- GaAl3O6 (R-3), at 300 K: r2SCAN lattice thermal conductivity 18 W/(m K), isotopically pure lattice thermal conductivity 18 W/(m K), lattice thermal conductivity in 100 nm grains 9.7 W/(m K), lattice thermal diffusivity 5.7 mm²/s, isochoric heat capacity 3.12 MJ/(m³ K), heat capacity weighted anharmonic linewidth percent of frequency 1.0
- Sr$_2$SiO$_4$ (Fddd, no. 70), at T = 600 K: r2SCAN lattice thermal conductivity 2.4 W/(m K), isotopically pure lattice thermal conductivity 2.4 W/(m K), lattice thermal conductivity in 100 nm grains 2.1 W/(m K), lattice thermal diffusivity 0.96 mm²/s, isochoric heat capacity 2.50 MJ/(m³ K), heat capacity weighted anharmonic linewidth percent of frequency 5.1
- La$_3$WO$_6$Cl$_3$ (P6$_3$/m, no. 176), at T = 300 K: r2SCAN lattice thermal conductivity (a) 2.3 W/(m K), lattice thermal conductivity (b) 2.3 W/(m K), lattice thermal conductivity (c) 5.1 W/(m K)
- ThB4O8 (C2/c), at 300 K: r2SCAN lattice thermal conductivity (a) 9.9 W/(m K), lattice thermal conductivity (b) 11 W/(m K), lattice thermal conductivity (c) 12 W/(m K)
- SrTaO$_2$N (Cc, no. 9), at T = 300 K: r2SCAN lattice thermal conductivity (a) 5.0 W/(m K), lattice thermal conductivity (b) 3.9 W/(m K), lattice thermal conductivity (c) 4.8 W/(m K)
- InGeSe3 (P-31m), at 600 K: r2SCAN+rVV10 lattice thermal conductivity (a) 2.2 W/(m K), lattice thermal conductivity (b) 2.2 W/(m K), lattice thermal conductivity (c) 0.65 W/(m K)
- CrPS4 (P-1), at 600 K: r2SCAN+rVV10 lattice thermal conductivity (a) 8.7 W/(m K), lattice thermal conductivity (b) 0.73 W/(m K), lattice thermal conductivity (c) 0.91 W/(m K)
- MgTa$_2$O$_6$ (Pbcn, no. 60), at T = 300 K: r2SCAN lattice thermal conductivity (a) 5.3 W/(m K), lattice thermal conductivity (b) 5.8 W/(m K), lattice thermal conductivity (c) 9.1 W/(m K)